Formula	Space group	Functional	Result
Cu2GeSSe2	Cmc21	HSE06	theoretical lowest direct bandgap 1.118 eV
Ta3Mo	P2/m	LDA	volume per atom 16.6 Å^3/atom
La2AsTe	R-3m	LDA	elastic stiffness constant C13 55.46 GPa; elastic stiffness constant C33 102.5 GPa; elastic stiffness constant C44 59.92 GPa; Hill-averaged Poisson ratio 0.267; longitudinal acoustic velocity (polycrystalline average) 4.316 km s⁻¹; polycrystalline transverse sound velocity 2.433 km s⁻¹
KNa4CuO2Se	P4/mmm	N12	volume per atom 20.7 Å^3/atom